Calculated properties

According to r²SCAN+rVV10, a surface Hf atom (bonded to 5 O and H; 0.9 Å below the adsorbate-free surface's top heavy atom; one of 2 alike) beside reacted GeH4 (split into GeH3 (on O) and H (on Hf)) on clean m-HfO$_{2}$(001) (surface concentration Γ = 0.95 nm⁻²) (remark: the surface is metastable, as it has a lower form; other products may be lower) has a shortest Hf–O bond of 2.02 angstrom, a longest Hf–O bond length of 2.24 angstrom and a d_Hf-H of 2.13 angstrom.